Calculated properties

* GaAlN2 (space group P-4m2), (100) surface, 14.1 Å film: PBE0@PBE theoretical E$_g$ 4.14 eV
* L10 CuNi (space group P4/mmm): MACE-MPA-0 (machine-learned potential) volume per atom 11.5 Å^3/atom
* Ge$_4$SSe$_3$, 2D form: revTPSS ionization energy 4.29 eV
* (100) CdGeTe$_4$Tl$_2$ surface (space group I$\bar{4}$2m, No. 121), 8.3 Å film: PW91 theoretical E$_g$ 0.99 eV
* Al$_2$As$_{12}$GaIn$_9$ (space group Cm, No. 8): DFT-LDA (remark: doubtful: it includes the strain energy of another functional's geometry) formation energy referenced to the R3m phases of In$_3$AlAs$_4$ and In$_3$GaAs$_4$ 0.844 meV atom⁻¹
* C$_2$Ge$_2$Si (space group Cm, No. 8): r²SCAN DOS near E$_F$ (about ±0.4 eV) 0.106 states/eV per atom
* δ′-NNb (space group P6$_3$/mmc, No. 194), neutral Nb vacancy (VNb), 36-atom cell: WC DOS near E$_F$ (about ±0.4 eV) 0.265 states/eV per atom
* (010) O$_2$Zr surface (space group Pnma, No. 62), 6.0 Å film: r²SCAN electron affinity (EA) 2.21 eV [measured: O2Zr (phase not stated): electron affinity = 2.5 eV]